formula  symmetry  case  functional  Seebeck coefficient at 600 K and a hole concentration of 10²¹ cm⁻³ in the constant relaxation time approximation [μV K⁻¹]  conductivity effective mass m*_c at 600 K for a hole concentration of 10²¹ cm⁻³ [m_e]  N_v*K* (p = 10²¹ cm⁻³, T = 600 K)  power factor S²σ at optimal hole doping at 600 K for a relaxation time of 10 fs [μW/(cm K²)]  p-type PF_max (best axis, 600 K, τ = 10 fs) [μW/(cm K²)]  ratio of the maximum p-type power factor along the best axis to the worst-axis power factor at the same carrier concentration and 600 K
CsRhTe₂  P6₃/mmc  temperature: 600, bands: hse06, doping: 21  Boltzmann transport at a constant relaxation time (r²SCAN's bands fitted to HSE06's, with spin-orbit coupling)  86  1.21  1.4  24.2  28.5  1.8
LiGeTe₂  P1̄  temperature: 600, bands: hse06, doping: 21  Boltzmann transport at a constant relaxation time (r²SCAN's bands fitted to HSE06's, with spin-orbit coupling)  96  1.61  1.1  21.9  50.8  8.1
Cs₂AuCl  Fm3̄m  temperature: 600, bands: hse06, doping: 21  Boltzmann transport at a constant relaxation time (r²SCAN's bands fitted to HSE06's, with spin-orbit coupling)  230  7.01  0.8  21.3  21.3  1.0